At the PBE level, rhombohedral Ga2CS in R3m, no. 160 (remark: without LO-TO splitting) shows a highest Γ-point phonon frequency of 598 cm^-1. According to PET-OMat-S (machine-learned potential), trigonal InGa2As2Sb in P3m1, no. 156 (remark: without LO-TO splitting) has a highest Γ-point phonon frequency of 233 cm^-1. According to MACE-MPA-0 (machine-learned potential), trigonal ordered Mg0.5Zn0.5O in P3m1, no. 156 (biaxially strained by +0.5% in the (0001) plane) (remark: without LO-TO splitting) has a highest Γ-point phonon frequency of 502 cm^-1. At the PET-OMat-S+D3(BJ) (machine-learned potential) level, tetragonal Sc2YAlN4 in P4/mmm, no. 123 (remark: without LO-TO splitting) shows a highest Γ-point phonon frequency of 787 cm^-1. At the SevenNet-l3i5 (machine-learned potential) level, Mg2Cu2S3Se in P3m1 (remark: without LO-TO splitting) shows a highest Γ-point phonon frequency of 350 cm^-1. At the PBEsol level, NbTe4 in P4/mcc (remark: without LO-TO splitting) shows a highest Γ-point phonon frequency of 225 cm^-1. At the PET-OMat-S (machine-learned potential) level, hexagonal Nb5C6 in P6_3/mcm, no. 193 (remark: without LO-TO splitting) shows a highest Γ-point phonon frequency of 679 cm^-1. At the PBE level, CuPt-ordered In2PAs in R3m (+1% uniaxial strain along [0001], other dimensions held) (remark: without LO-TO splitting) shows a highest Γ-point phonon frequency of 286 cm^-1. According to MACE-MPA-0 (machine-learned potential), orthorhombic NbPt2 in Immm, no. 71 (in the VPt2 lattice) (remark: without LO-TO splitting) has a highest Γ-point phonon frequency of 234 cm^-1. At the r2SCAN level, trigonal BaSr2MgSn2O8 in P-3m1, no. 164 (remark: without LO-TO splitting) shows a highest Γ-point phonon frequency of 786 cm^-1. At the MACE-MPA-0 (machine-learned potential) level, CoAg in P2/m (remark: without LO-TO splitting) shows a highest Γ-point phonon frequency of 227 cm^-1. According to EAM (force field), monoclinic Pt2AuAg in P2/m, no. 10 (remark: without LO-TO splitting) has a highest Γ-point phonon frequency of 193 cm^-1.